Calculations on Ti_B in boron nitride (space group F-43m) (charge 0, spin 1/2, about D2d symmetry, nucleus: B with 4 N at 1.56 to 1.57 Å, 3.61 Å from the atom with the most spin, mean of 4 alike) with r²SCAN on HSE06 geometries (remark: in a test radical the isotropic part was over 25% off the all-electron value) yield a ¹¹B isotropic HFCC of 0.21 MHz and an A_dip(¹¹B) (A∥ = A_iso + 2A_dip) of 0.59 MHz.